DFT results

According to r2SCAN meta-GGA, LiPO2F2 (C2/m) has a volume of 15 Å³/atom.
According to r²SCAN+rVV10, NaPt2AlO6 (C2/m) has a volume of 13 Å³/atom.
At the DFT (PBE) level, zirconium titanate (ZrTiO4) (P6422) shows a volume of 23 Å³/atom.
At the DFT (PBE) level, K10O(O2)4 (C2/m) shows a volume of 20 Å³/atom.
At the r2SCAN meta-GGA level, Lu3Ir7CuB2 (C2) (without spin polarization) shows a volume of 15 Å³/atom.
At the r2SCAN meta-GGA level, Nb2VCAs (Cmcm) shows a volume of 14 Å³/atom.
At the DFT (PBE) level, Rh3Sn2 (P-6m2) shows a volume of 18 Å³/atom.
At the HSE06 hybrid DFT level, Ba2LuGaO5 (Cmcm) shows a volume of 16 Å³/atom.